Simulation summary

SrZn₂ (space group P6₃/mmc), Mg on the Zn site (6-fold site), 1 in 24 by DFT-r2SCAN => density of states within about 0.4 eV of the Fermi level 0.502 states/eV per atom